Computed values

Within r2SCAN, Al2AuCuSe4 (I-42m) is found to have an electron mass m* in the basal (ab) plane of 0.12 m₀ and an electron mass parallel to the c-axis of 0.19 m₀.
Within r2SCAN+rVV10, C10H8Cl2O3 (Cc) is found to have a ⟨V_Bader⟩(C) of 9.3 Å³, a ⟨V_Bader⟩(H) of 5.5 Å³, a ⟨V_Bader⟩(O) of 15.9 Å³ and a ⟨V_Bader⟩(Cl) of 28.7 Å³.
As5Sn6 (C2/m) was studied in r2SCAN+rVV10, where its Im ε_inter at ħω = 0.5 eV equals 86, its Im ε_inter at ħω = 0.75 eV equals 62, its Im ε_inter at ħω = 1 eV equals 57, its Im ε_inter at ħω = 1.25 eV equals 51, its Im ε_inter at ħω = 1.5 eV equals 42 and its Im ε_inter at ħω = 2 eV equals 34.
AuSc2Zn (P4/mmm) was studied in r2SCAN, where its elastic tensor component C11 equals 140 GPa, its elastic tensor component C12 equals 83.7 GPa, its elastic tensor component C13 equals 70.0 GPa, its elastic tensor component C33 equals 147 GPa, its elastic tensor component C44 equals 65.4 GPa and its elastic tensor component C66 equals 69.1 GPa.
Zr2B (C2/m) was studied in r2SCAN (remark: metallic, and in good metals electrons carry most of the heat), where its bulk-to-shear modulus ratio equals 1.69, its compressional wave velocity equals 6.00 km s⁻¹, its transverse elastic wave velocity v_t equals 3.45 km s⁻¹, its mean sound speed equals 3.83 km s⁻¹, its Debye temperature θ_D equals 444 K and its κ_min equals 1.1 W/mK.
FrP15 (P-1) was studied in r2SCAN+rVV10, where its average net Bader charge per Fr atom equals 0.81 e and its average net Bader charge per P atom equals -0.05 e.
Al2MgPt9 (P4/mmm) was studied in r2SCAN, where its ρλ product along the least favorable axis equals 11.7 ×10⁻¹⁶ Ω m².
manganese(II) hexacyanoosmate(II) (P-31m) was studied in r2SCAN, where its bulk modulus equals 70 GPa.
Within r2SCAN+U+rVV10, K2CrBr6 (Fm-3m) is found to have an atomic volume of 29.1 Å3/atom.
Within r2SCAN+U, V6O7F5 (P1) is found to have a CBM effective mass of 5.00 m₀.
Within r2SCAN+rVV10, Rh2TeSeBr2 (Cm) is found to have a calculated band-gap energy of 0.81 eV.
Ba2Ga6NiRh (R-3m) was studied in r2SCAN, where its DOS(E_F) equals 0.37 per eV per atom.